Simulation summary

We ran DD-r2SCAN on Li on Zn's site next to interstitial H in InGaZnO4 (P2/m) (with its cations ordered, in its lowest form at each charge) (remark: the supercell may bias an open shell's anisotropy; not checked against measurements) and found that its strain derivative of the defect formation energy, dE_f/dε, for biaxial tension in the (001) plane, q = +1, EF at the VBM is 59 meV/% and its strain coefficient of the formation energy for uniaxial stress along [100], tension positive, charge state q = +1, EF = VBM is 13 meV/%.

We ran transition-state theory on r2SCAN+rVV10 on the reaction SiH2Cl2(g) → SiH2Cl* + Cl* (dissociative adsorption) at the two atoms of one dimer (bare Si and bare Si) on otherwise H-covered Si0.75Ge0.25(001)-2×1 (2.41 nm² cell) (remark: this method missed its lab check on barriers; one random arrangement of the alloy) and found that its lg(k/s⁻¹), adsorbed state → TS, at 800 °C is 11.5 and its lg(k/s⁻¹), adsorbed state → TS, at 1000 °C is 11.5.